Simulation summary

rhodium silicide (RhSi) (Pnma, No. 62), V_Si–P complex, P adjacent to 6 Rh and 2 Si by r²SCAN => minimum P-Rh distance 2.36 Å, minimum P-Si distance 2.69 Å, d(P–V_Si) with the vacancy at the nearest ideal Si site 0.02 Å